First-principles data

## a-In–Ga–Zn–O with cation ratio In:Ga:Zn = 2:2:1, O atom (bonded to 1 In, 1 Ga and 2 Zn at 1.90 to 2.22 Å), defect-free, quenched sample 7
LAK on r²SCAN geometries results
remark: such values missed their lab check; a learned potential made the glass
¹⁷O quadrupolar coupling constant C_Q: 1.13 MHz

## lone Ti atom on free-standing graphene with a triangular tetravacancy (central C and its three neighbours missing) singly H-terminated at its 6 rim sites
RPBE on r²SCAN+rVV10 geometries results
remark: the same calculation in r2SCAN+rVV10 missed its lab check
binding energy at the global-minimum site with respect to the free atom, positive if bound: 2.40 eV
saddle-point energy for passing through, measured from the free-atom limit: -2.10 eV
ΔE at the most stable site, relative to an adatom on the defect-free sheet: -1.27 eV
energy at the through-sheet saddle point with respect to an adatom on the defect-free sheet: -0.97 eV